crystal; symmetry; system; functional; remark; result
α-cristobalite SiO2(101) slab terminated by 2.4 Me3SiO and 2.4 OH groups per nm² of surface; -; "O atom (in O2; bonded to O, and to C of the surface; accepting an H bond from O) of reacted O2 (turned into CH3O2 (with CH3 from the slab, on Si)), surface coverage 0.61 nm⁻²"; r²SCAN ΔSCF on r²SCAN+rVV10 geometries; "its lab check passed, but had no case like this; one of several forms of this termination; other products may be lower"; initial-state part of the O 1s shift (relative to the substrate's own line) 2.17 eV
amorphous HfO2 with 6.7 OH per nm²; -; "O atom (bonded to H and O; accepting an H bond from O, donating an H bond to O) of intact adsorbed H2O2, coverage 0.84 per nm²"; r²SCAN ΔSCF on r²SCAN+rVV10 geometries; "its lab check passed, but had no case like this; one small patch, and a learned potential made the glass"; initial-state part of the O 1s shift (relative to the substrate's own line) 2.38 eV
SiO2 on Si(001) under 1.5% biaxial tension; -; "O atom (bonded to 2 Si at 1.63 to 1.68 Å with an angle of 121°; 3.3 Å from the defect's centre; 0.5 Å into the Si from the interface) at a Si dangling bond (backed by three Si, a model of the Pb1 centre) (charge 0; spin moment 1 μB; 1.1 Å into the Si from the interface) in a stack"; PBEsol ΔSCF on HSE06 geometries; "atoms' shifts narrowly missed their lab check; one small model of the interface; includes this model's interface dipole"; "initial-state part of the O 1s shift (relative to the mean line inside the amorphous SiO2 without the defect) -0.12 eV; final-state (screening) part of the O 1s shift (relative to the mean line inside the amorphous SiO2 without the defect) -1.44 eV"
a-Al2O3 with OH coverage of 7.2 nm⁻²; -; "O atom (bonded to H and C; donating an H bond to O) of intact adsorbed HCOOH, surface coverage 0.90 nm⁻²"; r²SCAN ΔSCF on r²SCAN+rVV10 geometries; "not checked against measurements; one small patch, and a learned potential made the glass; the surface is metastable, as it has a lower form; at best metastable, as a reacted form is lower"; initial-state part of the O 1s shift (relative to O bonded to H and C in gaseous HCOOH) 0.31 eV
Si(100)-p(2×2) (clean, buckled dimers); -; O atom (bonded to N) of intact adsorbed N2O, surface coverage 0.85 nm⁻²; r²SCAN ΔSCF on r²SCAN+rVV10 geometries; "not checked against measurements; at best metastable, as a reacted form is lower"; initial-state part of the O 1s shift (relative to O bonded to N in gaseous N2O) -2.21 eV
indium gallium zinc oxide; P2/m, #10; Mg substitutional on Zn neighboring an O interstitial, Ga and Zn ordered in rows, charge +2, atom: O with 2 O at 1.46 to 1.51 Å, 1 In at 2.29 Å and 1 Mg at 2.39 Å, part of the defect; r²SCAN ΔSCF; such values missed their lab check; initial-state part of the O 1s shift (relative to the mean over O's sites in the perfect crystal) 5.48 eV